{"compound": "potassium indium titanium chloride KIn2TiCl6", "space_group": "R3", "system": "-2% [1-100] uniaxial strain", "method": "DFT-PBEsol", "volume per atom [Å³/atom]": 28.8}
{"compound": "SiSn", "space_group": "F-43m", "system": "-0.75% biaxial strain in the (111) plane", "method": "SCAN0", "volume per atom [Å³/atom]": 26.3}